Simulation summary

Hg2SSe [R-3m, rhombohedral] / WC / density of states N(E) averaged over approximately E_F ± 0.2 eV: 0.430 states/eV per atom / Fermi velocity averaged over the Fermi surface: 5.232 10⁵ m/s / G_H: 26.50 GPa / VRH-averaged elastic modulus E: 72.21 GPa / c33: 113.7 GPa / c44: 34.10 GPa
Co2NiCu2 [R3m] / revPBE / density of states N(E) averaged over approximately E_F ± 0.2 eV: 0.742 states/eV per atom / spin polarisation of the electronic states near the Fermi level: -54.49 % / maximum local spin moment: 1.686 Bohr magnetons
Si2CGe [P3m1, trigonal], at 12 gigapascals / LDA / density of states N(E) averaged over approximately E_F ± 0.2 eV: 0.199 states/eV per atom
PtNiGeSi [Pm, monoclinic], uniaxial [010] strain of +1.5% / SCAN / density of states N(E) averaged over approximately E_F ± 0.2 eV: 0.298 states/eV per atom
tetranickel nitride (Ni4N) [P-43m, cubic], under biaxial strain of -1% in the (001) plane / GGA-PBE / density of states N(E) averaged over approximately E_F ± 0.2 eV: 0.939 states/eV per atom / strain energy: 0.123 meV/atom / mean biaxial stress (tension positive): -0.237 GPa
FeNi5 [P-3m1, trigonal], uniaxially strained by +2.4% along [0001], zero transverse strain / GGA-PBE / density of states N(E) averaged over approximately E_F ± 0.2 eV: 1.390 states/eV per atom / spin polarisation of the electronic states near the Fermi level: -74.78 % / maximum local spin moment: 2.560 Bohr magnetons / strain energy: 6.449 meV/atom / uniaxial normal stress (compression negative): 8.011 GPa
zinc (Zn) [P6/mmm, hexagonal] / PBE+D3 / density of states N(E) averaged over approximately E_F ± 0.2 eV: 0.312 states/eV per atom / Fermi velocity averaged over the Fermi surface: 12.57 10⁵ m/s
Ti2PdZn [P4/mmm, tetragonal] / AM05 / density of states N(E) averaged over approximately E_F ± 0.2 eV: 1.043 states/eV per atom / Fermi velocity averaged over the Fermi surface: 2.701 10⁵ m/s
ZrAl [P4/mmm, tetragonal], uniaxial [001] strain of +1.6% / r²SCAN / density of states N(E) averaged over approximately E_F ± 0.2 eV: 0.675 states/eV per atom / Fermi velocity averaged over the Fermi surface: 5.292 10⁵ m/s / strain energy: 1.562 meV/atom / uniaxial normal stress (compression negative): 1.483 GPa
NiPd3 [Pm-3m] / GGA-PBEsol / density of states N(E) averaged over approximately E_F ± 0.2 eV: 1.765 states/eV per atom / Fermi velocity averaged over the Fermi surface: 2.671 10⁵ m/s / spin polarisation of the electronic states near the Fermi level: -54.14 % / maximum local spin moment: 0.828 Bohr magnetons / G_H: 76.53 GPa / VRH-averaged elastic modulus E: 205.6 GPa
AlBP2 [P-3m1] / PBE+D4 / density of states N(E) averaged over approximately E_F ± 0.2 eV: 0.315 states/eV per atom
MnFePd6 [Fm-3m, cubic] / GGA-PBEsol / density of states N(E) averaged over approximately E_F ± 0.2 eV: 0.827 states/eV per atom / maximum local spin moment: 3.817 Bohr magnetons
Pb2ZrNbO6 [P4/mmm], -2.4% uniaxial strain along [100] / GGA-PBEsol / density of states N(E) averaged over approximately E_F ± 0.2 eV: 0.381 states/eV per atom / strain energy: 2.061 meV/atom / uniaxial normal stress (compression negative): -2.312 GPa
TiVGe4 [F222, orthorhombic], under biaxial strain of -1.6% in the (001) plane / RPBE / density of states N(E) averaged over approximately E_F ± 0.2 eV: 0.387 states/eV per atom
Ba2InVO6 [P4/mmm, tetragonal] / GGA-PBE / density of states N(E) averaged over approximately E_F ± 0.2 eV: 0.103 states/eV per atom
Sn2C [Imma], on the lattice of Ge2C / LDA / density of states N(E) averaged over approximately E_F ± 0.2 eV: 0.390 states/eV per atom